DFT results

- O2 on 1 ML Mo/W(110) (clean surface): the mean of r2SCAN and BEEF-vdW activation energy for O2 dissociation 0.00 eV, dissociative adsorption energy of O2 -8.33 eV, WF before O2 adsorption 4.67 eV
- O2 on clean Pt(111): r2SCAN (our DFT code, layers: 4) activation energy for O2 dissociation 0.00 eV, dissociative adsorption energy of O2 -2.29 eV, WF before O2 adsorption 5.71 eV
- O2 on Rh_ML/Ir(111) (θO = 3/4 ML): BEEF-vdW (VASP) activation energy for O2 dissociation 1.15 eV, dissociative adsorption energy of O2 -1.00 eV, WF before O2 adsorption 6.90 eV
- O2 on Co(0001) with 3/8 ML of preadsorbed O away from the pair: the mean of r2SCAN and BEEF-vdW activation energy for O2 dissociation 0.00 eV, dissociative adsorption energy of O2 -2.50 eV, WF before O2 adsorption 6.26 eV